zircon-type ZrSiO4, vanadium dopant on a Zr site
functional: DD-RSH-CAM
remark: this method missed its lab check on levels
PL FWHM (300 K, electron capture, initial charge 0): 0.82 eV